Computed values

BaZn, (110) slab, thickness ~11 Å, Zr replacing the outermost Ba atoms / DFT (r2SCAN) / theoretical band gap: 0.00 eV